Computed values

V3Si2 in P4/mbm | r²SCAN | theoretical E_gap 0.00 eV
In5La6Sb in Immm | r²SCAN | theoretical E_gap 0.00 eV
Cr8Mn3CuSe16 in R3m | HSE06 | theoretical E_gap 0.00 eV
ordered ZnBr0.5Cl1.5 in Pmm2 | HSE06 | theoretical E_gap 4.41 eV
PbNpP2O8 in R-3 | r²SCAN | theoretical E_gap 1.87 eV
Ti8CuAg3 in P4/mmm | r²SCAN | theoretical E_gap 0.00 eV
PbMg3C4O12 in R32 | HSE06 | theoretical E_gap 6.07 eV
C14H14O2Se2 in P-1 | HSE06 | theoretical E_gap 3.37 eV
KBa4Ti5O14F in P4/mmm | HSE06 | theoretical E_gap 2.56 eV
AgBF4 in Pnma | HSE06 | theoretical E_gap 5.36 eV
Re2CeBa3N8 in P-3m1 | r²SCAN | theoretical E_gap 1.47 eV
Rh2ScSb2 in Pmmn | r²SCAN | theoretical E_gap 0.00 eV
Au3Sr in Pnma | r²SCAN | theoretical E_gap 0.00 eV
AlZnON in Pca2_1 | GW (G0W0 from r2SCAN) | theoretical E_gap 4.35 eV
ordered NbSe0.5S1.5 in R-3m | HSE06 | theoretical E_gap 0.00 eV
C20H26N4O6 in P-1 | HSE06 | theoretical E_gap 4.59 eV
CdAc2Cl8 in C2/m | HSE06 | theoretical E_gap 5.09 eV
AmGeF7 in P2_1 | HSE06 | theoretical E_gap 3.66 eV
hexagonal caesium copper trichloride in P6_122 | r2SCAN+U+rVV10 | theoretical E_gap 1.40 eV [observed: CsCuCl3 (hexagonal, P6122): optical gap = 2.2 eV (film, 298 K, direct, UV-Vis Tauc plot)]
PtAgCl2F4 in C2/m | HSE06 | theoretical E_gap 0.37 eV
Zn5Au2Co in I4/mmm | r²SCAN | theoretical E_gap 0.00 eV
Ba2Sn3Sb in Fmmm | r²SCAN | theoretical E_gap 0.00 eV
IrMgLiO4 in Imma | r²SCAN | theoretical E_gap 0.72 eV
HfMnRbF7 in Cmcm | r2SCAN+U | theoretical E_gap 5.29 eV